Simulation summary

crystal  method  remark  stretched Ta-C bond length in the TS geometry (bond breaking) [angstrom]  abs(ν_imag) at the TS, rigid slab [cm^-1]  net charge on the adsorbate at the saddle point (Bader partitioning) [e]  E_ZPE(TS) − E_ZPE(IS) [eV]
the reaction Ta(NH3)(Cp)* → Ta(NH3)* + (Cp)* on N-terminated ε-TaN(10-11)  rev-vdW-DF2  the barrier may be far too high, as the path may not begin at the reactant's lowest pose; DFT didn't follow the whole path  3.30  25  0.51  0.02